rhombohedral AgBa2As in No. 166; PET-OMat-S+D3(BJ) (machine-learned potential); B0: 22 GPa
zinc-blende GaN; r2SCAN; B0: 195 GPa [measured: GaN (wurtzite, P63mc): bulk modulus 210 GPa (Brillouin scattering)]
rhombohedral Al2In2Sb3As in No. 160; PBEsol; B0: 51 GPa
RePt3 in I4/mmm; MACE-MPA-0 (machine-learned potential); B0: 324 GPa
rhombohedral Mg2Pb2S3Se in No. 166; PET-OMAD-S (machine-learned potential); B0: 62 GPa
orthorhombic CuNiLaCa in No. 38; PBEsol; B0: 51 GPa
tetragonal Rb2AsBr5 in No. 107; PET-OMat-S (machine-learned potential); B0: 9 GPa
tetragonal Al2GaCuCa in No. 107; PBEsol; B0: 76 GPa
cubic K2SCl6 in No. 225; PBEsol; B0: 16 GPa
tetragonal ZnSrCaN2 in No. 107; PET-OMat-S (machine-learned potential); B0: 71 GPa
tetragonal Cd4MgS3Te2 in No. 119; PBEsol; B0: 51 GPa
Si6Sn2CGe3 in Fmm2; HSE12s; B0: 82 GPa
RbKNa4H6 in C2/m; MACE-MPA-0 (machine-learned potential); B0: 16 GPa
hexagonal ZnCuNb in No. 187; PET-MAD-S 1.6 (machine-learned potential); B0: 140 GPa
Ti4InSnC2 in P-6m2; PET-MAD-S 1.6 (machine-learned potential); B0: 122 GPa
MgIn2GeN4 in Pm; SevenNet-0 (machine-learned potential); B0: 124 GPa
half-Heusler RhScTe; PET-OMAD-S (machine-learned potential); B0: 105 GPa
MoPd3 in P63/mmc; PBEsol; B0: 238 GPa
tetragonal CdAgRbTe2 in No. 119; PET-MAD-S 1.6+D3(BJ) (machine-learned potential); B0: 25 GPa
NbOsSb in F-43m; PBEsol; B0: 201 GPa
tetragonal AlIr2ZrY in No. 119; PBEsol; B0: 146 GPa
hexagonal Zn2Ca2SiAs in No. 187; PBEsol; B0: 55 GPa
rhombohedral Hg4SSeTe2 in No. 160; MACE-MPA-0 (machine-learned potential); B0: 38 GPa
tetragonal NiBaPF in No. 129; PBEsol; B0: 77 GPa
orthorhombic ZnCdMg2Se4 in No. 25; PBEsol; B0: 52 GPa
tetragonal In2Ni in No. 140; HSE06; B0: 83 GPa
tetragonal InMg2Y3 in No. 123; PBEsol; B0: 51 GPa
monoclinic NaK2RbI4 in No. 10; PET-MAD-S 1.6 (machine-learned potential); B0: 13 GPa
rhombohedral TiAl2MgO6 in No. 148; PET-OMat-S (machine-learned potential); B0: 134 GPa
SrRhGa in P4/nmm; MACE-MPA-0 (machine-learned potential); B0: 30 GPa
Nb4Rh4Ga2BiSb in I-4; PBEsol; B0: 172 GPa
BaRaCaSeO6 in F-43m; PET-MAD-S 1.6 (machine-learned potential); B0: 118 GPa